crystal; symmetry; theory; result
Ti5Pd4Cu; Pmmm; r²SCAN; "elastic stiffness C44 82.0 GPa; elastic stiffness C55 29.9 GPa; elastic stiffness C66 83.5 GPa"
α-zirconium oxide phosphate; -; r²SCAN; "number of electrons in occupied 4d states per Zr atom 1.7; centroid of the occupied Zr 4d PDOS (E_VBM = 0) -3.59 eV; number of electrons in occupied 3p states per P atom 1.0; centroid of the occupied P 3p PDOS (E_VBM = 0) -5.07 eV; number of electrons in occupied 2p states per O atom 5.0; centroid of the occupied O 2p PDOS (E_VBM = 0) -2.67 eV"
BaZn₂(PO₄)₂; R3̄, No. 148; r²SCAN; "distance to the convex hull 25 meV per atom; E_coh per atom 5.14 eV/atom; ρ_calc 4.81 g/cm³"
MgCd3(CO3)4; R-3; r²SCAN; effective mass of electrons 0.69 m_e